First-principles data

Calculations on the etch step (*N)2(*NH)Si(NH2) + HF(g) → (*N)(*NH)SiF(NH2) + *NH (HF breaking the Si-N back bond (to *N), with a neighbouring group of the surface as the proton's relay) on β-Si3N4(0001) surface with 6.0 NH2 and 6.0 NH groups per nm² (1.50 nm² surface cell) with ωB97M-V//r2SCAN+rVV10 with a CCSD(T) cluster correction (remark: r2SCAN+rVV10 missed its lab check on barriers) yield an Ea from the adsorbed state of 2.05 eV and a TS energy relative to separated reactants of 1.47 eV.
Calculations on the reaction O-H* + Ru(EtCp)2 → O-Ru(EtCp)* + EtCpH (Ru(EtCp)2 = bis(ethylcyclopentadienyl)ruthenium) on amorphous HfO2 with 6.7 OH per nm² (1.19 nm² cell) with ωB97M-V//r2SCAN+rVV10 (remark: r2SCAN+rVV10 missed its lab check on barriers; crowded by its periodic images; one patch of a glass that a learned potential made) yield an activation barrier relative to the adsorbed state of 2.43 eV.
With optB88-vdW//r2SCAN+rVV10, we obtain for the reaction O-H* + BuCCH → O-(BuCCH·H)* (BuCCH = 1-hexyne) on methylated amorphous SiO2 (a model of SiOCH), with 2.8 Si-CH3 and 1.4 OH per nm² (1.45 nm² cell) (remark: r2SCAN+rVV10 missed its lab check on barriers; one patch of a glass that a learned potential made; the slab may have a lower form) an activation barrier relative to the adsorbed state of 1.93 eV and a TS energy relative to separated reactants of 0.95 eV.
Calculations on the reaction CF3C2H4SH → C3H4F3S* + H* (by S-H scission, with the H going to the surface's N) on pristine TiN(100) (1.16 nm² supercell) with rev-vdW-DF2//r2SCAN+rVV10 (remark: r2SCAN+rVV10 missed its lab check on barriers) yield an activation barrier relative to the adsorbed state of 0.20 eV and a TS energy relative to separated reactants of -0.62 eV.
With HSE06-D3(BJ)//r2SCAN+rVV10, we obtain for the reaction H* + H* → H2(g) (recombinative desorption) at the two atoms of one dimer (Si-H and Si-H) on H-passivated Si(001)-(2×1) with +1.5% biaxial in-plane strain (2.44 nm² surface cell) (remark: r2SCAN+rVV10 missed its lab check on barriers) an activation energy of 2.64 eV and a reverse barrier height with respect to the products in their adsorbed state of 0.53 eV.
Calculations on the reaction NH3(g) → NH2* + H* (dissociative adsorption) at the two atoms of one dimer (bare Ge and bare Ge) on Si(001)-(2×1) with all other surface sites capped by H (2.36 nm² surface cell) with rev-vdW-DF2//r2SCAN+rVV10 (remark: r2SCAN+rVV10 missed its lab check on barriers) yield an Ea from the adsorbed state of 1.22 eV, a transition state energy with respect to the isolated reactants of 0.20 eV and an activation energy of the reverse reaction of 1.13 eV.
Calculations on the reaction N-H* + BCl3 → N-BCl2* + HCl (first ligand exchange) on AlN(10-10), with one NH2 on each top Al and one H on each top N (0.93 nm² cell) with HSE06-D3(BJ)//r2SCAN+rVV10 (remark: r2SCAN+rVV10 missed its lab check on barriers; a lower path may exist) yield an activation energy Ea measured from the adsorbed state of 0.25 eV, an ETS relative to the separated reactants of -1.59 eV, a reverse barrier (from an intermediate) of 0.24 eV and an overall barrier Eb (biggest climb from any state to a downstream state, up to and including desorption) of 1.31 eV.
Calculations on the reaction Cl* + H* → HCl(g) (recombinative desorption) at the two atoms of one dimer (Ge-Cl and Ge-H) on Ge(001)-2×1:H (otherwise fully H-covered) at +1.5% in-plane strain (2.64 nm² surface cell) with HSE06-D3(BJ)//r2SCAN+rVV10 (remark: r2SCAN+rVV10 missed its lab check on barriers; no saddle was found) yield an activation energy of 2.08 eV.
Calculations on the etch step (*C)3SiH + I(g) → (*C)3Si• + HI(g) (I• taking H) on H-terminated 4H-SiC(0001) (one H per surface Si atom) (0.98 nm² surface cell) with rev-vdW-DF2//r2SCAN+rVV10 (remark: r2SCAN+rVV10 missed its lab check on barriers; no saddle was found; on the hexagonally stacked one of this polytype's two terraces; semilocal DFT tends to lower or remove radicals' barriers) yield an Ea (from the adsorbed state) of 0.93 eV.
With rev-vdW-DF2//r2SCAN+rVV10, we obtain for the ligand transfer F* + Al(CH3)3 → CH3* + AlF(CH3)2, which hands CH3 to a top Zn atom (originally bonded to 4 F and 1 O; already with 1 CH3 in place of as many F; already 4.5 Å from its original site) on fluorinated hexagonal wurtzite (P6_3mc) ZnO(10-10) with 11.9 F/nm² (1.34 nm² surface cell) (remark: r2SCAN+rVV10 missed its lab check on barriers; a higher saddle may lie on the way; a lower path may exist; the barrier may be largely the molecule's release from another site; the surface is metastable, as it has a lower form) an Ea from the adsorbed state of 0.88 eV, a TS energy relative to separated reactants of -0.82 eV, a backward barrier from an intermediate of 0.28 eV and a largest cumulative energy rise from any state to a later one on the reaction and desorption pathway of 1.24 eV.
Calculations on the reaction Hf(NMe2)3* → Hf(NMe2)2* + NMe2* (further dissociation; following Hf(NMe2)4 → Hf(NMe2)3* + NMe2*; the grafted Hf is bonded to three O of the surface) on bare ZrO2(-111) slab of the monoclinic polymorph (1.33 nm² surface cell) with HSE06-D3(BJ)//r2SCAN+rVV10 (remark: not checked against measurements) yield an activation energy of 1.47 eV and an activation energy of the reverse reaction of 0.25 eV.
With RPBE//r2SCAN+rVV10, we obtain for the ligand transfer F* + AlCl(CH3)2 → Cl* + AlF(CH3)2, which hands Cl to a top Hf atom (originally bonded to 6 F) on (100) facet of HfF4 (1.52 nm² surface cell) (remark: r2SCAN+rVV10 missed its lab check on barriers; a higher saddle may lie on the way; a lower path may exist) an Ea from the adsorbed state of 0.16 eV, a TS energy relative to separated reactants of -0.14 eV, an energy barrier of the back reaction from the adsorbed products of 0.17 eV and a largest cumulative energy rise from any state to a later one on the reaction and desorption pathway of 0.46 eV.